Simulation summary

NbRhSb (F-43m), (100) surface, ending in half a plane of Rh over NbSb by r2SCAN -> direction-averaged surface stress (tensile positive) 1.3 N/m
ZrMoP (P-62m), (10-10) surface, Zr termination above P by r2SCAN -> WF 3.70 eV
RuTe2 (Pa-3), I on Te's site, in the growth that favours it most by r²SCAN with HSE06 band edges -> defect formation energy E^f for a mid-gap Fermi level 0.91 eV
ZrFe2Si2 (I4/mmm), (001) surface, half a plane of Zr termination above Si by r2SCAN -> WF 3.52 eV
Bi2Ti2O7 (C2/m), interstitial H, in the growth that favours it most by r²SCAN with HSE06 band edges -> defect formation energy E^f for a mid-gap Fermi level 0.20 eV
BaMg2F6 (P4/mmm), (112) surface, Mg termination above 2 F, from the bulk band edges by HSE06 -> CBM depth below vacuum 0.24 eV
Au3ScO6 (P-1), Sc_i center, in equilibrium with the phases into which the crystal would decompose by r²SCAN with HSE06 band edges (remark: further charges may be stable) -> defect formation energy E^f for a mid-gap Fermi level 4.37 eV
wurtzite AlN, H_i–Sc_Al complex by HSE06 -> binding energy (positive if bound) for Fermi level at the valence band maximum 0.47 eV, binding energy (positive if bound) for Fermi level in the middle of the gap 0.47 eV, binding energy (positive if bound) for Fermi level at the conduction band minimum 0.52 eV, binding energy (positive if bound) for neutral pair from neutral constituents 0.20 eV
monoclinic Ga2O3, Li_Ga–Be_Ga complex by HSE06 -> binding energy (positive if bound) for Fermi level in the middle of the gap -0.50 eV, binding energy (positive if bound) for Fermi level at the conduction band minimum -0.70 eV, binding energy (positive if bound) for neutral pair from neutral constituents 0.58 eV
perovskite CaHfS3, La_Ca center, in the growth that favours it most by r²SCAN with HSE06 band edges -> defect formation energy E^f for a mid-gap Fermi level -1.00 eV
InAlP2 (P-4m2), Al_In center, in the growth that favours it most by r²SCAN with HSE06 band edges -> defect formation energy E^f for a mid-gap Fermi level 0.00 eV
KPt2S3 (R-3m), F_S center by r²SCAN with HSE06 band edges -> free-to-bound emission linewidth at 300 K (electron capture in charge state +1) 0.38 eV
Lu6WO12 (R-3), Lu_i center by r²SCAN with HSE06 band edges (remark: further charges may be stable) -> zero-phonon line for hole capture in charge state +2 2.86 eV, relaxation energy for hole capture in charge state +2 0.99 eV, peak emission energy Eem for hole capture at charge +2 (if radiative) 1.87 eV, emission bandwidth at 300 K for hole capture by a center of charge +2 0.65 eV
Ba2P2Se6 (P21/c), As on Se's site, site 4e at 0.33 0.52 0.26 by r²SCAN+rVV10 with HSE06 band edges -> trap level Et − Ev (2+/1+) 0.14 eV, trap depth Ec − Et (2+/1+) 2.99 eV, trap level Et − Ev (1+/0) 0.68 eV, trap depth Ec − Et (1+/0) 2.45 eV, trap level Et − Ev (0/1-) 1.38 eV, trap depth Ec − Et (0/1-) 1.75 eV
Pd(IO3)2 (palladium iodate) (No. 61), Nd incorporated on the Pd sublattice, assuming phase equilibrium with the bulk decomposition products by r²SCAN+rVV10 with HSE06 band edges (remark: further charges may be stable) -> defect formation energy E^f for a mid-gap Fermi level 1.75 eV
BaY2Si2O7F2 (P-1), (001) surface, ending in Y over F by r2SCAN -> specific surface energy 1.36 J/m²
Cs2NaErCl6 (Fm-3m), v_Cl center by r²SCAN+rVV10 with HSE06 band edges (remark: 4f levels left out) -> trap level Et − Ev (1+/0) 4.92 eV, trap depth Ec − Et (1+/0) 1.79 eV, trap level Et − Ev (0/1-) 6.02 eV, trap depth Ec − Et (0/1-) 0.69 eV
BaZnPF (P4/nmm), (102) surface, ZnF termination above Ba by r2SCAN -> Δz of surface Zn (positive away from the slab center) -0.36 Å, Δz of surface F (positive away from the slab center) 0.07 Å
Er2ReB6 (Pbam), (010) surface, B termination above B by r2SCAN -> WF 4.74 eV
V0.25Fe1.75O3 (R-3c), random alloy by r²SCAN+U -> mean atomic volume 10.1 Å^3/atom
rock-salt SrO (Fm-3m), (110) surface, ending in half a plane of SrO over SrO by r2SCAN -> specific surface energy 0.99 J/m²
Cd2Mn3O8 (C2/m), (001) surface, Cd termination above 2 O and, on the other side, O termination above O and 2 Mn by r²SCAN+U -> average surface energy of the two slab faces 1.36 J/m², ESS − EV (filled surface states) 0.57 eV, unoccupied surface-state depth (Ec − Ess) 0.35 eV, mean direction-averaged surface stress (tensile positive) 0.2 N/m
akimotoite (MgSiO3) (R-3), self-trapped electron by r2SCAN (remark: no self-trapped carrier was found) -> energy gain of the trapped state over the delocalized state 0.00 eV
SrS2 (I4/mcm), (100) surface, half a plane of Sr termination above S by r2SCAN -> Δz of surface Sr (positive away from the slab center) -0.36 Å
Au4In (C2/m), (001) surface, In termination above Au by r2SCAN -> WF 4.36 eV
AuSn2Bi (Cmcm) by r²SCAN+rVV10 -> exfoliation energy 36.8 meV/Å², exfoliation energy 71 meV/atom, density of states D(EF) of the free-standing layer 0.42 per eV per atom, monolayer WF 4.13 eV, out-of-plane distance between a layer's outermost nuclei 11.66 Å
α-quartz GeO2, H_i–Si_Ge complex by HSE06 -> spin magnetic moment in the +1 charge state 0 μB
K2Zn(H2P2O7)2·2H2O (P-1), N_O center, site 2i at 0.24 0.49 0.83 by HSE06 -> trap level Et − Ev (0/1-) 2.59 eV, trap depth Ec − Et (0/1-) 4.55 eV
SiSeS (P21/c), F on Se's site by r²SCAN+rVV10 with HSE06 band edges -> no. of unpaired electrons for defect charge +1 0.00, no. of unpaired electrons for defect charge 0 1, no. of unpaired electrons for defect charge -1 0.00
CsNa2Si17 (Fd-3m), (100) surface, half a plane of Na termination above 2 Si by r2SCAN -> WF 3.49 eV
Pt3IrTe8 (C2/m) by r²SCAN+rVV10 -> exfoliation energy 36.4 meV/Å², exfoliation energy 170 meV/atom, exfoliation energy relative to a lower-energy bulk stacking 36.7 meV/Å², density of states D(EF) of the free-standing layer 0.32 per eV per atom, monolayer WF 5.06 eV
CaIn2O4 (Fd-3m), (311) surface, half a plane of In termination above 3 O, from the bulk band edges by r2SCAN -> CBM depth below vacuum 3.20 eV